Calculated properties

hybrid DFT (HSE06) predicts that a vacancy on the Ga sublattice in GaAs (gallium arsenide) (charge 0, spin 3/2, about C3v symmetry, nucleus: As with 3 Ga at 2.46 Å, with the most spin) (remark: the isotropic part lacks core polarization; in a test radical the isotropic part was over 25% off the all-electron value) has a ⁷⁵As hyperfine principal component A1 (ordered by increasing magnitude) of 52.4 MHz, a ⁷⁵As principal hyperfine coupling constant of intermediate magnitude of 52.4 MHz and a principal HFCC A(⁷⁵As), greatest in magnitude of 235 MHz.